Simulation summary

[r2SCAN+rVV10 shifted to the HSE06 gap] C16H22N4NiO10S2 in P-1: static index of refraction (electronic only) = 1.71, optical dielectric constant = 2.94, refractive index n (λ = 589 nm) = 1.75, birefringence Δn at long wavelengths = 0.159, refractive-index anisotropy at 589 nm = 0.187, νd = 25
[r2SCAN+U+rVV10] Br₆Cs₂NaV in Fm-3m, #225: first-neighbor distance r(V–Br) = 2.55 Å, first-neighbor distance r(Na–Br) = 2.86 Å, first-neighbor distance r(Cs–Br) = 3.83 Å